* antipolar orthorhombic (Pbca) HfO2 doped with 3.12 cat.% Ca, charge-compensated by oxygen vacancies on 1.56% of the O sites, clamped to the polar phase's (001) plane at -1% biaxial strain, in its own lowest orientation, one quasi-random Hf31CaO63 cell: r2SCAN+rVV10 Q_Bader(Ca), mean 1.58 e, Q_Bader(Hf), mean 2.73 e, Q_Bader(O), mean -1.37 e